Ta3Au4 [I4/mmm, tetragonal] | r2SCAN | ε2^inter(3 eV): 15 | ε2^inter(5 eV): 16
V6CrFe2 [P-3m1, trigonal] | r2SCAN | ε2^inter(3 eV): 24 | ε2^inter(5 eV): 9.2
Y2HfPt4Ga3 [P-4m2, tetragonal] | r2SCAN | ε2^inter(3 eV): 9.6 | ε2^inter(5 eV): 8.9
Ag3GaAl2 [P21/m] | r2SCAN | ε2^inter(3 eV): 13 | ε2^inter(5 eV): 2.9
YTaN2 [R-3m, rhombohedral] | r2SCAN | ε2^inter(0.5 eV): 28 | ε2^inter(0.75 eV): 22 | ε2^inter(1 eV): 63 | ε2^inter(1.25 eV): 35 | ε2^inter(1.5 eV): 18 | ε2^inter(2 eV): 7.0
PdPtZn2 [P4/mmm, tetragonal] | r2SCAN | ε2^inter(0.5 eV): 24 | ε2^inter(0.75 eV): 20 | ε2^inter(1 eV): 13 | ε2^inter(1.25 eV): 13 | ε2^inter(1.5 eV): 12 | ε2^inter(2 eV): 12
Co2AsTe [P-6m2] | r2SCAN | ε2^inter(0.5 eV): 126 | ε2^inter(0.75 eV): 48 | ε2^inter(1 eV): 27 | ε2^inter(1.25 eV): 22 | ε2^inter(1.5 eV): 28 | ε2^inter(2 eV): 18
SrZr2N3 [Immm, orthorhombic] | r2SCAN | ε2^inter(3 eV): 4.0 | ε2^inter(5 eV): 6.4
Ca2GaSn [Amm2] | r2SCAN | ε2^inter(3 eV): 13 | ε2^inter(5 eV): 6.4
Au14InSn [P4/mmm] | r2SCAN | ε2^inter(0.5 eV): 83 | ε2^inter(0.75 eV): 35 | ε2^inter(1 eV): 19 | ε2^inter(1.25 eV): 11 | ε2^inter(1.5 eV): 7.3 | ε2^inter(2 eV): 8.0
NpFe2Si2 [I4/mmm] | r2SCAN | ε2^inter(3 eV): 12 | ε2^inter(5 eV): 8.9
Ag3Au7Zn2 [P2/m, monoclinic] | r2SCAN | ε2^inter(0.5 eV): 109 | ε2^inter(0.75 eV): 55 | ε2^inter(1 eV): 37 | ε2^inter(1.25 eV): 29 | ε2^inter(1.5 eV): 18 | ε2^inter(2 eV): 7.0
Y2CuZn3 [Pmm2, orthorhombic] | r2SCAN | ε2^inter(3 eV): 4.5 | ε2^inter(5 eV): 8.6
Sc2PS [R-3m, rhombohedral] | r2SCAN | ε2^inter(3 eV): 7.9 | ε2^inter(5 eV): 7.0
NiPdTe3 [Cmc21, orthorhombic] | r2SCAN | ε2^inter(0.5 eV): 108 | ε2^inter(0.75 eV): 73 | ε2^inter(1 eV): 40 | ε2^inter(1.25 eV): 27 | ε2^inter(1.5 eV): 24 | ε2^inter(2 eV): 18
Sr2Rh5B2 [R-3m, rhombohedral] | r2SCAN | ε2^inter(0.5 eV): 69 | ε2^inter(0.75 eV): 46 | ε2^inter(1 eV): 41 | ε2^inter(1.25 eV): 27 | ε2^inter(1.5 eV): 18 | ε2^inter(2 eV): 13
YMg9Cu3 [C2/m, monoclinic] | r2SCAN | ε2^inter(3 eV): 9.0 | ε2^inter(5 eV): 2.7
TaB3 [C2/m, monoclinic] | r2SCAN | ε2^inter(0.5 eV): 67 | ε2^inter(0.75 eV): 50 | ε2^inter(1 eV): 39 | ε2^inter(1.25 eV): 27 | ε2^inter(1.5 eV): 24 | ε2^inter(2 eV): 18
YZrZn3 [Cmcm, orthorhombic] | r2SCAN | ε2^inter(0.5 eV): 66 | ε2^inter(0.75 eV): 51 | ε2^inter(1 eV): 30 | ε2^inter(1.25 eV): 22 | ε2^inter(1.5 eV): 16 | ε2^inter(2 eV): 11
Ba2Cu6GaAl [R-3m, rhombohedral] | r2SCAN | ε2^inter(0.5 eV): 80 | ε2^inter(0.75 eV): 58 | ε2^inter(1 eV): 44 | ε2^inter(1.25 eV): 33 | ε2^inter(1.5 eV): 26 | ε2^inter(2 eV): 12
Sr2CaMg3 [P4/mmm, tetragonal] | r2SCAN | ε2^inter(0.5 eV): 36 | ε2^inter(0.75 eV): 14 | ε2^inter(1 eV): 12 | ε2^inter(1.25 eV): 8.8 | ε2^inter(1.5 eV): 8.5 | ε2^inter(2 eV): 11
Pd5Sn [C2/m] | r2SCAN | ε2^inter(3 eV): 10 | ε2^inter(5 eV): 5.9
Zn5Ga4 [I4/mmm, tetragonal] | r2SCAN | ε2^inter(0.5 eV): 101 | ε2^inter(0.75 eV): 71 | ε2^inter(1 eV): 61 | ε2^inter(1.25 eV): 53 | ε2^inter(1.5 eV): 46 | ε2^inter(2 eV): 25
Sr4Zn3Sb8 [I-42m, tetragonal] | r2SCAN+rVV10 | ε2^inter(3 eV): 10 | ε2^inter(5 eV): 8.5